| Compound | Case | Functional | Remark | Result |
|---|---|---|---|---|
| amorphous-phase CaMgSi2O6 | reaction Si-O + HF → Si-F + H-O of one molecule with one Si-O bond, for cleavage of an individual 1.62 Å Si–O bond chosen for a low-lying transition state, target Si bearing 4 O, departing O shared by 1 Si and 2 Mg at 110° and 120° to that bond | transition-state theory on r2SCAN+rVV10 | not checked against measurements; a learned potential made the glass; other bonds change too; the search is unsure in glasses with a metal; the highest of 2 saddles; the attacked bond doesn't fully break; no tunnelling or back reaction | log10 of the rate per bond in s⁻¹ (in equilibrium with the gas at 1 bar, 400 °C) 8.9; log10 of the rate per bond in s⁻¹ (in equilibrium with the gas at 1 bar, 900 °C) 7.6 |
| amorphous-phase Hf2Si2O5N2 | reaction Hf-O + H2 → Hf-H + H-O of one molecule with one Hf-O bond, for one typical 2.17 Å bond joining the target Hf (neighbors: 6 O, 1 N) to the leaving O (neighbors: 1 Si, 2 Hf, angles to this bond 98° and 121°) | transition-state theory on r2SCAN+rVV10 | not checked against measurements; a learned potential made the glass; other bonds change too; may be several orders of magnitude too high; the search is unsure in glasses with a metal; the attacked bond doesn't fully break; no tunnelling or back reaction | log10 of the rate per bond in s⁻¹ (in equilibrium with the gas at 1 bar, 25 °C) -26.1 |
| amorphous-phase Zr2Al2O7 | reaction Zr-O + NH3 → Zr-NH2 + H-O of one molecule with one Zr-O bond, for one 2.17 Å bond chosen as representative, with 7 O around the Zr under attack and 1 Al plus 2 Zr around the leaving O, at 97° and 107° to the bond | transition-state theory on r2SCAN+rVV10 | not checked against measurements; a learned potential made the glass; other bonds change too; the search is unsure in glasses with a metal; rough, as the saddle's unstable mode wasn't resolved; the attacked bond doesn't fully break; no tunnelling or back reaction | log10 of the rate per bond in s⁻¹ (in equilibrium with the gas at 1 bar, 400 °C) -22.8; log10 of the rate per bond in s⁻¹ (in equilibrium with the gas at 1 bar, 900 °C) -11.2 |
| amorphous-phase La2Hf2O7 | reaction Hf-O + NH3 → Hf-NH2 + H-O of one molecule with one Hf-O bond, local environment of one typical 2.02 Å bond: 6 O around the attacked Hf, 2 Hf and 1 La around the leaving O, whose remaining bonds make 104° and 138° with that bond | transition-state theory on r2SCAN+rVV10 | not checked against measurements; a learned potential made the glass; other bonds change too; may be several orders of magnitude too high; the search is unsure in glasses with a metal; the attacked bond doesn't fully break; no tunnelling or back reaction | log10 of the rate per bond in s⁻¹ (in equilibrium with the gas at 1 bar, 25 °C) -32.2 |
| amorphous-phase Ta3N5 | reaction Ta-N + H2 → Ta-H + H-N of one molecule with one Ta-N bond, one typical bond, r = 2.18 Å, θ(Ta–N–Ta) = 92°/95° to it, nearest neighbors of attacked Ta: 6 N, of leaving N: 3 Ta | transition-state theory on r2SCAN+rVV10 | not checked against measurements; a learned potential made the glass; the search is unsure in glasses with a metal; the attacked bond doesn't fully break; no tunnelling or back reaction | log10 of the rate per bond in s⁻¹ (in equilibrium with the gas at 1 bar, 400 °C) -8.8; log10 of the rate per bond in s⁻¹ (in equilibrium with the gas at 1 bar, 900 °C) -2.3 |
| Si-rich a-SiN:H with 13 at.% H (Si52N56H16 model) | reaction Si-H + NH3 → Si-NH2 + H2 of one molecule with one Si-H bond, cleavage of one 1.48 Å bond chosen for a low-lying transition state, between an attacked Si bonded to 1 H and 3 N and a leaving H bonded to 1 Si | transition-state theory on r2SCAN+rVV10 | not checked against measurements; the glass is a bond-switching model; other bonds change too; may be several orders of magnitude too high; rough, as the saddle's unstable mode wasn't resolved; a higher saddle may lie on the way; no tunnelling or back reaction | log10 of the rate per bond in s⁻¹ (in equilibrium with the gas at 1 bar, 25 °C) -8.7 |